Calculated properties

1. orthorhombic Ti₆CoCu₅ (space group Cmm2, #35), (010) slab, 19.4 Å film: optPBE-vdW density of electronic states g(E) within roughly 0.2 eV on either side of the Fermi level 0.698 states/eV per atom
2. tetragonal Mn₂Hg₅ (space group P4/mbm, #127), (100) slab, 14.6 Å film: r2SCAN density of electronic states g(E) within roughly 0.2 eV on either side of the Fermi level 0.435 states/eV per atom, degree of spin polarisation around EF -28.39 %, largest local spin magnetic moment μ_spin 4.301 Bohr magnetons
3. tetragonal BaMg₂AuZn (space group I4mm, #107): HSE06 density of electronic states g(E) within roughly 0.2 eV on either side of the Fermi level 0.608 states/eV per atom
4. Sc5As4Se (space group Immm), (010) surface, 8.1 Å film: BEEF-vdW density of electronic states g(E) within roughly 0.2 eV on either side of the Fermi level 0.282 states/eV per atom
5. ScPd6Sn2 (space group P-62m), (10-10) surface, 6.5 Å film: r²SCAN+SOC (remark: doubtful) density of electronic states g(E) within roughly 0.2 eV on either side of the Fermi level 0.342 states/eV per atom
6. rhombohedral GeSi₆C (space group R3m, #160), (11-20) slab, 5.5 Å film: r2SCAN (remark: doubtful) density of electronic states g(E) within roughly 0.2 eV on either side of the Fermi level 0.247 states/eV per atom
7. RuNi4Ga5 (space group P4/mmm), (110) surface, 4.2 Å film: PBEsol density of electronic states g(E) within roughly 0.2 eV on either side of the Fermi level 0.784 states/eV per atom
8. NbMo4 (space group I4/m), (100) surface, 3.5 Å film: PBEsol density of electronic states g(E) within roughly 0.2 eV on either side of the Fermi level 1.076 states/eV per atom
9. trigonal TiMo₂RuN₄ (space group P-3m1, #164): PBEsol density of electronic states g(E) within roughly 0.2 eV on either side of the Fermi level 0.641 states/eV per atom
10. tetragonal Ti₂RuSi₂ (space group P4/mbm, #127), (100) slab, 6.1 Å film: PBEsol density of electronic states g(E) within roughly 0.2 eV on either side of the Fermi level 0.700 states/eV per atom
11. orthorhombic Fe₄PdNi₅ (space group Pmmm, #47), (110) slab, 6.1 Å film: LDA density of electronic states g(E) within roughly 0.2 eV on either side of the Fermi level 0.975 states/eV per atom, degree of spin polarisation around EF -69.90 %, largest local spin magnetic moment μ_spin 2.837 Bohr magnetons
12. tetragonal LaPdAuGe₂ (space group P4/nmm, #129), (100) slab, 8.8 Å film: N12 density of electronic states g(E) within roughly 0.2 eV on either side of the Fermi level 0.682 states/eV per atom